A two-dimensional structure of BrGaS (under an in-plane biaxial strain of +0.5%) was studied in PBEsol, where its E_vac − E_CBM equals 4.86 eV.
A two-dimensional structure of arsenic telluride (uniaxial strain of -1.5% parallel to the shortest primitive vector) was studied in PBE, where its E_vac − E_CBM equals 3.81 eV.
Within rev-vdW-DF2, a two-dimensional structure of GeSeSnTe (remark: doubtful) is found to have an E_vac − E_CBM of 4.36 eV.
Within PBE, a sheet of GaSe (-1% uniaxial strain along a shortest lattice vector) is found to have an E_vac − E_CBM of 3.94 eV.
Within LDA, a two-dimensional structure of CrGeTe3 (under an in-plane biaxial strain of +1.6%) is found to have an E_vac − E_CBM of 4.94 eV.
A two-dimensional structure of STe3W2 (under an in-plane biaxial strain of -1.5%) was studied in HSE06 (remark: doubtful), where its E_vac − E_CBM equals 3.58 eV.
Within LDA, a two-dimensional structure of Mo2SSe3 (under an in-plane biaxial strain of +2.25%) (remark: doubtful) is found to have an E_vac − E_CBM of 4.05 eV.
A two-dimensional structure of BrCdI (under an in-plane biaxial strain of +1.6%) was studied in PBE0@PBE (remark: doubtful), where its E_vac − E_CBM equals 3.26 eV.
Within AM05, a two-dimensional structure of aluminum oxychloride (same cell size and shape as VOCl) is found to have an E_vac − E_CBM of 2.54 eV.
A two-dimensional structure of Bi4SeTe5 (+3.6% in-plane uniaxial strain perpendicular to the shortest lattice vector, other dimensions fixed) was studied in PBE, where its E_vac − E_CBM equals 4.77 eV.
Within PBEsol, a two-dimensional structure of BiSbSeTe2 (uniaxial ΔL/L_0 = +3.2% along the in-plane direction orthogonal to a shortest lattice vector) is found to have an E_vac − E_CBM of 4.87 eV.
Within PBE, a two-dimensional structure of tin diselenide (same cell size and shape as SnS2) is found to have an E_vac − E_CBM of 5.01 eV.
A sheet of Ga4Te2SeS (-2% uniaxial strain along a shortest lattice vector) was studied in LDA, where its E_vac − E_CBM equals 3.92 eV.
Within PBEsol, a two-dimensional structure of Bi2GeTe4 (uniaxial strain of +2% parallel to the shortest primitive vector) is found to have an E_vac − E_CBM of 4.36 eV.
A two-dimensional structure of Al2GaIn3Se6 (uniaxial strain of +2.25% parallel to the shortest primitive vector) was studied in LDA (remark: doubtful), where its E_vac − E_CBM equals 4.97 eV.
A two-dimensional structure of Pt2S2Se4Ti (uniaxial strain of -1% parallel to the shortest primitive vector) was studied in PBEsol (remark: doubtful), where its E_vac − E_CBM equals 4.92 eV.
Within PBEsol, a sheet of WSe2 (+2% biaxial strain in its plane) is found to have an E_vac − E_CBM of 3.80 eV.
A sheet of BiSb3Se2Te4 was studied in PBEsol, where its E_vac − E_CBM equals 4.40 eV.
A two-dimensional structure of lead(II) oxide was studied in PBEsol, where its E_vac − E_CBM equals 2.05 eV.
Within PBE, a sheet of SbI3 is found to have an E_vac − E_CBM of 4.03 eV.
A two-dimensional structure of CGeSSi was studied in HSE06 (remark: doubtful), where its E_vac − E_CBM equals 2.93 eV.
Within PBE, a two-dimensional structure of Sb2SeTe2 (under an in-plane biaxial strain of -1%) (remark: doubtful) is found to have an E_vac − E_CBM of 4.62 eV.
A two-dimensional structure of tin monoxide was studied in PBE, where its E_vac − E_CBM equals 2.81 eV.
A two-dimensional structure of Bi3SbTe6 (uniaxial strain of +2.4% parallel to the shortest primitive vector) was studied in RPBE, where its E_vac − E_CBM equals 4.47 eV.
A two-dimensional structure of molybdenum diselenide (uniaxial strain of +1% parallel to the shortest primitive vector) was studied in PBE, where its E_vac − E_CBM equals 3.95 eV.
A two-dimensional structure of SSeZr was studied in WC (remark: doubtful), where its E_vac − E_CBM equals 5.18 eV.
A two-dimensional structure of Pt3S2Se3Te (under an in-plane biaxial strain of -2%) was studied in rSCAN, where its E_vac − E_CBM equals 4.35 eV.
A two-dimensional structure of Br2HfP2Zr was studied in HSE06@PBE (remark: doubtful), where its E_vac − E_CBM equals 4.15 eV.
A two-dimensional structure of cadmium selenide was studied in LDA, where its E_vac − E_CBM equals 4.91 eV.
Within HSE06@PBE, a two-dimensional structure of germanium selenide (uniaxial strain of +0.75% parallel to the shortest primitive vector) is found to have an E_vac − E_CBM of 3.20 eV.
Within SCAN, a two-dimensional structure of zirconium disulfide (uniaxial strain of -0.75% parallel to the shortest primitive vector) is found to have an E_vac − E_CBM of 5.30 eV.
Within PBE+SOC, a sheet of Ti2Se3S3 (on the lattice of Hf2Se3S3) (remark: doubtful) is found to have an E_vac − E_CBM of 5.05 eV.